Calculated properties

When a Zn atom (neighbours O at 1.86, 1.94 and 2.02 Å; nearest metal Zn at 2.84 Å; 2.21 Å from the defect) at an O vacancy with one H 3.5 Å away (charge 0; as H on metal; the missing O was bonded to 1 In, 1 Ga and 2 Zn; the metals nearest to the vacant site are Zn at 1.6 Å, Ga at 2.1 Å, Zn at 2.2 Å, Zn at 2.2 Å and Zn at 3.6 Å) in InGaZnO4 (amorphous) is calculated with DFT-r2SCAN (remark: a learned potential made the glass; this form is never the stable one in HSE06), the s-projected atomic spin population (PAW sphere) is 0.014 electrons, the spin-up minus spin-down p occupancy of the atom's PAW sphere is 0.028 electrons and the local d spin magnetization in the PAW sphere is 0.009 electrons.